Simulation summary

tetragonal K2MnV2O7 [P-42_1m, No. 113]
functional: PBE+U
net magnetization: 0.42 Bohr magnetons per atom